Simulation summary

Crystal	Space group	Method	Remark	Energy of mixing from Mg5ZnO6 and ZnCd5O6 in the P31m structure [meV/atom]
MgZnCd<sub>4</sub>O<sub>6</sub>	Cm	LAK	doubtful: it includes the strain energy of another functional's geometry	-4.507
Mg<sub>2</sub>ZnCd<sub>3</sub>O<sub>6</sub>	Cm	HSE03	doubtful: it includes the strain energy of another functional's geometry	1.884
Mg<sub>4</sub>ZnCdO<sub>6</sub>	Cm	LAK	doubtful: it includes the strain energy of another functional's geometry	5.143